Formula  Symmetry  System  Method  Result
Mn$_2$IrCo$_2$PtAl$_2$  P$\bar{4}$m2  -  PBEsol+DMFT  maximum dynamically screened moment of a d shell in the paramagnetic state 3.583 μ_B; largest instantaneous d-shell moment m$_{inst}$ 3.741 μ_B
Hf$_3$Zr$_3$CoSb$_2$  P$\bar{6}$2m  Sc dopant on a Hf site (ScHf), 16.7% Sc doping  PBEsol+DMFT  maximum dynamically screened moment of a d shell in the paramagnetic state 0.150 μ_B; largest instantaneous d-shell moment m$_{inst}$ 1.448 μ_B
NaTl2CrCl6  P-3m1  (10-10) surface, 11.9 Å film  PBEsol+DMFT  maximum dynamically screened moment of a d shell in the paramagnetic state 3.053 μ_B; largest instantaneous d-shell moment m$_{inst}$ 3.212 μ_B
(10$\bar{1}$0)-oriented Y$_3$Rh$_2$Au$_3$ surface  P$\bar{6}$2m  d$_{slab}$ = 6.2 Å  PBEsol+DMFT  maximum dynamically screened moment of a d shell in the paramagnetic state 0.044 μ_B; largest instantaneous d-shell moment m$_{inst}$ 1.150 μ_B; ratio of the quasiparticle effective mass to the band mass 1.030
spinel HgCr$_2$O$_4$  -  -  PBEsol+DMFT  maximum dynamically screened moment of a d shell in the paramagnetic state 2.938 μ_B; largest instantaneous d-shell moment m$_{inst}$ 3.072 μ_B
Zn$_2$Cr$_3$AlSe$_8$  R$\bar{3}$m  -  PBEsol+DMFT  maximum dynamically screened moment of a d shell in the paramagnetic state 3.242 μ_B; largest instantaneous d-shell moment m$_{inst}$ 3.438 μ_B
Co5Pd4Ni  P3m1  -  PBEsol+DMFT  maximum dynamically screened moment of a d shell in the paramagnetic state 1.741 μ_B; largest instantaneous d-shell moment m$_{inst}$ 1.949 μ_B
FeIr$_6$Ga$_5$  C2/m  Si dopant on a Ga site (SiGa) (site 3 of 3), substituted fraction x = 1/10  PBEsol+DMFT  maximum dynamically screened moment of a d shell in the paramagnetic state 2.779 μ_B; largest instantaneous d-shell moment m$_{inst}$ 2.915 μ_B
D019 Ni$_3$In  -  -  PBEsol+DMFT  maximum dynamically screened moment of a d shell in the paramagnetic state 0.179 μ_B; largest instantaneous d-shell moment m$_{inst}$ 1.003 μ_B; ratio of the quasiparticle effective mass to the band mass 1.868
WMo$_2$O$_6$  P4$_2$/mnm  -  PBEsol+DMFT  maximum dynamically screened moment of a d shell in the paramagnetic state 0.222 μ_B; largest instantaneous d-shell moment m$_{inst}$ 1.662 μ_B; ratio of the quasiparticle effective mass to the band mass 1.181
VAu$_3$  Pmmn  -  PBEsol+DMFT  maximum dynamically screened moment of a d shell in the paramagnetic state 2.722 μ_B; largest instantaneous d-shell moment m$_{inst}$ 3.066 μ_B
Zn$_2$TiO$_4$  P4$_3$22  Ga dopant on a Zn site (GaZn) (4-fold site), substituted fraction x = 1/8  PBEsol+DMFT  maximum dynamically screened moment of a d shell in the paramagnetic state 0.031 μ_B; largest instantaneous d-shell moment m$_{inst}$ 1.086 μ_B
ordered Ta$_{0.25}$Nb$_{0.75}$W  I4mm  -  PBEsol+DMFT  maximum dynamically screened moment of a d shell in the paramagnetic state 0.073 μ_B; largest instantaneous d-shell moment m$_{inst}$ 1.718 μ_B; ratio of the quasiparticle effective mass to the band mass 1.037
MgNi$_2$Si$_2$  -  thin film exposing the (100) face, around 11 Å in thickness, indices relative to the ordered structure's axes, outermost Mg exchanged for Sc  PBEsol+DMFT  maximum dynamically screened moment of a d shell in the paramagnetic state 0.041 μ_B; largest instantaneous d-shell moment m$_{inst}$ 0.962 μ_B; ratio of the quasiparticle effective mass to the band mass 1.101
Cu$_3$BiO$_4$  Pm$\bar{3}$n  neutral Bi vacancy (VBi), cell size N$_{atoms}$ = 32  PBEsol+DMFT  maximum dynamically screened moment of a d shell in the paramagnetic state 0.695 μ_B; largest instantaneous d-shell moment m$_{inst}$ 0.887 μ_B
Mn$_3$CoAl$_4$  P4/mmm  Ge dopant on an Al site (GeAl) (12-fold site), substituted fraction x = 1/16  PBEsol+DMFT  maximum dynamically screened moment of a d shell in the paramagnetic state 2.619 μ_B; largest instantaneous d-shell moment m$_{inst}$ 3.008 μ_B